Formula & Symmetry & System & Method & Remark & lg c$_{d}$ at thermal equilibrium, 400 °C, stoichiometric material, c$_{d}$ per lattice site & log₁₀ of the thermal-equilibrium defect concentration per lattice site at 400 °C for an 0.2 at.% Si excess & log₁₀ of the thermal-equilibrium defect concentration per lattice site at 400 °C for an 0.2 at.% W excess \\
\hline
tungsten disilicide (WSi$_{2}$) & I4/mmm, no. 139 & W_Si antisite paired with an Si interstitial, most stable of the geometries considered & r2SCAN + dilute-defect thermodynamics with r2SCAN vibrations & not checked against measurements; may not be converged with the cell's size & -67.2 & -79.5 & -45.9 \\